[GGA-PBE] ZrSi2 (space group Cmcm), (001) surface, 5.5 Å film (remark: doubtful: it includes the strain energy of another functional's geometry): surface energy = 1.66 J/m²